First-principles data

According to PBEsol on r2SCAN geometries, Pt on Nb's site at the coherent twin boundary on (112) in Nb (Im-3m) (after sliding sideways from the ideal structure) (remark: not checked against measurements) has an E_seg at the site nearest the fault plane, negative for binding of 0.061 eV. According to DFT (r2SCAN), hexagonal GaN (P63mc) in which As substitutes for 1.39% of the N (dopant concentration 6.1×10²⁰ cm⁻³) (periodic array of neutral dopants, at the undoped r2SCAN lattice, no spin-orbit coupling) (remark: the same calculation in HSE06 missed its lab check; other states lie between the host-like edges) has a calculated bandgap shift upon doping, measured between the host-like band edges of -0.018 eV. According to r2SCAN on HSE06 geometries, the V_Ga-Si_Ga complex in gallium arsenide (GaAs) (charge -1, spin 1/2, about C1 symmetry, nucleus: As with 4 Ga at 2.45 to 2.48 Å, 4.08 Å from the atom with the most spin) (remark: the isotropic part lacks core polarization; in a test radical the isotropic part was over 25% off the all-electron value) has an A_iso(⁷⁵As) of 22.8 MHz and a b(⁷⁵As) (anisotropic hf term, A∥ = a + 2b) of 16.9 MHz. According to PBEsol on rescaled r2SCAN geometries, the Mn-C pair (Mn on Mo's site and interstitial C) in Mo (Im-3m) (108-site supercell) (remark: not checked against measurements; the functionals find different magnetic states; the interaction reaches far, so further shells and periodic images may matter; only an order of magnitude, with no vibrational entropy) has a log10 of the equilibrium association constant K = [XY]/([X][Y]) in dilute solution at 100 °C (pair and free-solute concentrations per host atom) of 14.2 and a log10 of the equilibrium association constant K = [XY]/([X][Y]) in dilute solution at 400 °C (pair and free-solute concentrations per host atom) of 8.0.